[LC-ωPBE-D3(BJ)/SMD//B3LYP-D4 with no outer waters] aqueous conversion of [RuO(HO2)2(O2)(H2O)] (trigonal bipyramidal, triplet, ligand bound by 3 O, protonated at O ×2) to [RuO(HO2)2(O2)(H2O)2] (octahedral, triplet, ligand bound by 3 O, protonated at O ×2), balanced by liquid water; ligand, in any protonation state: peroxide (remark: not checked against measurements; a ligand is largely a radical, so the oxidation state is only formal): change in standard Gibbs free energy at 25 °C = 15.7 kJ mol⁻¹
[HSE06 ΔSCF on r²SCAN geometries] amorphous In-Ga oxide (In:Ga = 1:1), Ga atom (neighbours O at 1.90, 1.96, 1.99 and 2.17 Å; H at 1.67 Å; nearest metal Ga at 3.05 Å; 1.67 Å from the defect) at an O vacancy holding one H (charge +1; as H on metal; the missing O was bonded to 1 In and 2 Ga; nearest metals Ga at 1.8 Å, Ga at 2.2 Å, In at 2.5 Å, Ga at 2.8 Å and In at 3.6 Å) (remark: not checked against measurements; a learned potential made the glass; without the cell's charged background, about 0.2 eV higher per unit of positive charge): EB(Ga 2p) − ⟨EB(Ga 2p, defect-free film)⟩ = 0.02 eV
[ωB97M-V//ωB97X-D3(BJ)] reactant-complex minimum on the gas-phase potential energy surface for MoOF4 + SiH3OH → MoO(OSiH3)F3 + HF, singlet; second reactant: a molecular model of a lone silanol, in its smallest model; surface modeled: silica (remark: not checked against measurements): H(298 K) − ΣH(free reactants, 298 K) = -65.0 kJ mol⁻¹
[r²SCAN+rVV10] bare monoclinic HfO2(001), etch step CCl4(g) → CCl3 (near the surface, with no covalent bond to it) + Cl (on 2 Hf), where the CCl3 is held as a cation (CCl4 breaking its C-Cl bond), 1.06 nm² cell (remark: the surface is metastable, as it has a lower form): transition-state Bader charge of the reacting Hf atom = 2.66 e, transition-state Bader charge of the reacting O atom = -1.29 e, transition-state Bader charge of the reacting C atom = 0.47 e, transition-state Bader charge of the reacting Cl atom = -0.62 e
[rev-vdW-DF2] CHCHCH(ads) → C2H2(ads) + CH(ads) on RhSi(011) with Si termination, MnP structure type, axes b < a < c: dTS(C–C) of the breaking bond = 2.08 Å, absolute value of the transition-state imaginary frequency, frozen slab = 281 cm-1, net Bader charge on the adsorbate in the activated complex = -1.64 e, zero-point energy contribution to the forward activation barrier = -0.09 eV
[r²SCAN+rVV10] perovskite compound CaHfO3, (001) epilayer, 0% equibiaxial strain, Pnma (remark: not checked against measurements; functionals give different space groups): average bond length dav of Ca = 2.443 Å, minimum bond length around Ca = 2.317 Å, CN_eff(Ca) = 6.4, maximum displacement of calcium atoms from their ideal sites = 0.30 Å, average bond length dav of Hf = 2.079 Å, minimum bond length around Hf = 2.075 Å
[harmonic transition-state theory on RPBE//rev-vdW-DF2] reaction Mo(N(CH3)2)4* → Mo(N(CH3)2)3* + N(CH3)2* on Si-terminated tetragonal MoSi2(112) precovered with 6.1 Cl per nm², simulation cell of 1.65 nm² in the surface plane (remark: the surface itself rearranges; includes a transfer of charge that depends on the cell, and is probably overstated; the layer rearranges into a higher form than its reference, and a lower one may exist; the search may have missed a lower arrangement of the layer; may include a further rebuilding of the surface; may be too fast, as any rise to the separated fragments isn't counted): log10(k1/s⁻¹), forward step, T = 200 °C = -49.8, log10(k1/s⁻¹), forward step, T = 300 °C = -39.9, log10(k1/s⁻¹), forward step, T = 400 °C = -32.9
[rev-vdW-DF2] adsorbed CHCCCHC on the Si termination of C49-TiSi2(021) (indexed with a < c < b) (remark: the surface itself rearranges): d_min(C–Si), adsorbate C to surface Si = 1.86 Å, d_min(C–Ti), adsorbate C to surface Ti = 2.17 Å, d_max(C-C) within the adsorbate = 1.47 Å, C-H bond length of the adsorbed species = 1.10 Å
[r²SCAN] gallia (Ga2O3) (No. 12), cleavage along the (001) plane, beta gallium oxide type, a longest, b shortest, beta = 104 deg, two oxygen-terminated faces formed by separating atomic layers originally 0.71 Å apart: rigid decohesion energy at an opening of 1.05 Å = 2.857 J/m2, rigid decohesion energy at an opening of 1.4 Å = 3.574 J/m2, rigid decohesion energy at an opening of 1.9 Å = 4.187 J/m2, rigid decohesion energy at an opening of 2.6 Å = 4.578 J/m2, rigid decohesion energy at an opening of 3.6 Å = 4.758 J/m2, ideal work of separation (rigid, fully separated) = 4.834 J/m2
[scalar-relativistic ωB97M-V] isolated system of one neutral phosphorus atom and one neutral ruthenium atom, lowest electronic state found, classical scattering, repulsive part of the potential, vs. center-of-mass energy (remark: not checked against measurements): transport cross-section σtr at E = 100 eV = 3.62 Å², transport cross-section σtr at E = 300 eV = 2.29 Å², transport cross-section σtr at E = 1000 eV = 1.16 Å², transport cross-section σtr at E = 3000 eV = 0.561 Å²
[rev-vdW-DF2//r²SCAN+rVV10] amorphous Al2O3 with 7.2 OH per nm², H2 adsorbed on a full inhibitor layer of pivalic acid (bound by tBuCOOH + OH* → C5H9O2* + H2O; 3.6 per nm²), 1.11 nm² cell (remark: r2SCAN+rVV10 missed its lab check on layers' densities and losses; one patch of a glass that a learned potential made; the slab has a lower form): molecular E_ads, negative for exothermic adsorption = -0.05 eV
[HSE06 on r²SCAN+rVV10 geometries] polar orthorhombic (Pca21) HfO2 with Sr on 3.12% of the cation sites and compensating vacancies on 1.56% of the O sites, film orientation (111), biaxial strain 0%, one Hf31SrO63 SQS, switching path: uniform, polar ↔ spacer layer swap (remark: another path to the same state is lower): theoretical energy gap (at the transition state) = 5.36 eV